DFT results

Crystal & Symmetry & Case & Theory & Remark & ΔHf [eV per atom] \\
\hline
HfAlNbN3 & P-3m1 & P-3m1 order with 33% unlike pairs & HSE06 & doubtful: it includes the strain energy of another functional's geometry & -1.26 \\